Calculated properties

* NbVO5 (space group Cm), (010) surface, 7.4 Å film: r2SCAN+D3(BJ)-ATM computed band gap Eg 2.3 eV
* Ni3Te2 (space group P21/m), (010) surface, 11.5 Å film: WC computed band gap Eg 0.0 eV